Compound; Case; Method; Remark; Segregation energy from an interstitial site in bulk NiSi (negative if bound) (most stable site) [eV]
interstitial fluorine at the (011) twin boundary in NiSi (MnP structure type); 1 solute atom per 0.66 nm²; DFT (r2SCAN); not checked against measurements; -0.55